Computed values

Meep, on r²SCAN run on Tm6TaO12 in R-3 finished: ER of the wire-grid polarizer (WGP) at 365 nm = 0.2 dB, wire-grid polarizer transmittance at 365 nm = 96 %
r2SCAN meta-GGA run on hexagonal MnPd3 in P63/mmc finished: E_f = -0.34 eV per atom
r²SCAN+U run on cubic Ba2NdFeO6 in Fm-3m (remark: 4f moments left out) finished: largest atomic magnetic moment = 2.77 μB, net magnetization = 0.00 T, energy of the lowest non-ferromagnetic order relative to the ferromagnetic state = -8 meV per magnetic atom
r2SCAN meta-GGA run on tetragonal Fe2Co in I4/mmm, (116) face finished: work function Φ = 4.13 eV
r²SCAN+U run on monoclinic SrAc2MoO6 in P21/c finished: magnetization M = 0.00 μB per atom
r2SCAN meta-GGA run on monoclinic Be2Si3O8 in C2, (20-1) face finished: valence band maximum below the vacuum level = 8.22 eV
HSE06 hybrid DFT run on Mg11Zn(NO3)2(OH)14F8 in P1 finished: calculated band gap = 4.95 eV
r2SCAN meta-GGA run on Zr9S in Fddd finished: shear modulus G = 25 GPa, tensile modulus = 70 GPa